First-principles data

When Ba1 Hf1 Mn2 O6 (space group R3, No. 146) is calculated with GGA-PBE, the mean electron effective mass is 2.70 m_e.
When ordered Al0.5Ga1.5O3 (space group Cm, No. 8) is calculated with GGA-PBEsol, the mean electron effective mass is 0.27 m_e.
We ran GGA-PBEsol on Ca1 O6 Pb1 Zr2 (space group Pmm2, No. 25) (remark: doubtful) and found that its mean electron effective mass is 0.87 m_e.
When MgZnO2 (space group P3m1) (+2% biaxial strain in the (10-10) plane) is calculated with GGA-PBE, the mean electron effective mass is 0.24 m_e.
We ran rev-vdW-DF2 on Mo1 Se1 Te1 (space group P-3m1, No. 164) (+1.2% (0001) biaxial strain) and found that its mean electron effective mass is 0.60 m_e.
When Nb1 O10 P1 Ta2 (space group Pmm2, No. 25) is calculated with r²SCAN (remark: doubtful), the mean electron effective mass is 0.91 m_e.
When Al2 Ga1 Sb5 Sc2 (space group Cm, No. 8) (Cm atomic arrangement with 50% mixed pairs) is calculated with DFT-LDA, the mean electron effective mass is 0.66 m_e.
We ran r²SCAN on Cs1 Lu1 O8 S2 (space group C2/m, No. 12) (+0.5% (100) biaxial strain) and found that its mean electron effective mass is 0.56 m_e.
When Cs2RbTaO8 (space group I-42m) is calculated with DFT-LDA, the mean electron effective mass is 1.20 m_e.
We ran mBJ on HfZr2TiO8 (space group C222) (-3% biaxial strain in the (001) plane, other dimensions held) and found that its mean electron effective mass is 1.05 m_e.
We ran GGA-PBE on hexagonal InGaO3 (space group P63/mmc, No. 194) (uniaxial [0001] strain of +1.5%) and found that its mean electron effective mass is 0.16 m_e.
When PbBi2SnO6 (space group R3) (-1% biaxial strain in the (10-10) plane) is calculated with RPBE (remark: doubtful: the k-points may have missed a band edge, or a crossing of bands), the mean electron effective mass is 0.96 m_e.